Compound & Space group & System & Theory & Remark & Result \\
\hline
tetragonal Ac1 Na1 Pb2 S4 & I4/mmm & (100) surface plane, 14.8-Å-thick slab & DFT (PBEsol) & - & surface energy σ 0.38 J m-2 \\
rhombohedral B4 Fe3 La1 O12 & R32 & S_{O} center (site 3 of 3), doped with 8.33% sulfur & DFT (r2SCAN) & not the ground state & net spin magnetization integrated over the cell 15 Bohr magnetons; maximum local spin moment 4.071 Bohr magnetons \\